Computed values

Formula & Symmetry & System & Theory & Remark & log₁₀ ceq (dissolved S atoms per host atom, T = 100 °C) & log₁₀ ceq (dissolved S atoms per host atom, T = 400 °C) & log₁₀ ceq (dissolved S atoms per host atom, T = 800 °C) \\
\hline
aluminum & Fm-3m & vacancy-trapped sulfur, equilibrium vacancies, 1 bar H2S + 1 bar H2, compound formation excluded & r2SCAN+rVV10 on rescaled r2SCAN geometries & not checked against measurements & -11.6 & -6.8 & -4.4 \\
cobalt & P63/mmc & point defect S(i), FM order, P_S2 = 1 bar, formation of compound phases not considered & PBEsol on rescaled RPBE geometries & not checked against measurements & -25.5 & -16.1 & -11.7 \\